compound & space group & case & functional & result \\
\hline
ZrMo2N & P4/nmm & on the lattice of ZrNb2N & DFT (LDA) & density of states within about 0.2 eV of the Fermi energy 0.627 states/eV per atom \\
Ba2LaZrO6 & C2/m & - & DFT-PBEsol & cell volume per atom 16.4 Å3/atom \\
LiNaMoSe4 & I-4, #82 & - & TASK & me* 1.56 m_e \\
YZnSn2 & P4/nmm, #129 & -0.5% biaxial strain parallel to (001) & DFT-PBEsol & cell volume per atom 22.3 Å3/atom \\
Cd4Zn2S3Se3 & P3m1 & - & DFT-PBEsol & K0 59 GPa \\
Zr2PdAu & P4/mmm, #123 & - & PBEsol+SOC & density of states within about 0.2 eV of the Fermi energy 0.964 states/eV per atom; ⟨vF⟩ 5.096 10⁵ m/s \\
BaSrZn2O2S2 & P3m1, #156 & - & LC-ωPBE & computed direct gap Eg,dir 8.691 eV \\
γ-TiAl & P4/mmm, #123 & - & MS1 & density of states within about 0.2 eV of the Fermi energy 0.750 states/eV per atom; ⟨vF⟩ 4.215 10⁵ m/s \\
InAl4N2Sb3 & R3m & - & DFT-PBEsol & mass per unit volume 4.708 g/cm³; mean nearest-neighbour distance 2.233 Å; a 3.889 Å; c lattice constant 49.77 Å; mean distance between the antimony site and the 4 closest atoms 2.610 Å \\
Sr2Si3GeO10 & P-1, #2 & - & rigid-ion Morse (force field) & cell volume per atom 11.5 Å3/atom \\
InAl3N3Sb & Pm, #6 & - & DFT-r2SCAN & mean distance between the antimony site and the 4 closest atoms 2.731 Å \\
Ti6IrSb & Pm-3, #200 & - & DFT-HSE06 & density of states within about 0.4 eV of the Fermi energy 0.638 states/eV per atom; Voigt–Reuss–Hill shear modulus 56.90 GPa; E_Hill 152.2 GPa; largest normal-mode wavenumber at the simulation cell's Brillouin-zone center 352.3 cm^-1; Ti3Ir–Ti3Sb mixing energy (Pm-3n endmembers as reference) -23.75 meV atom⁻¹; νH 0.338 \\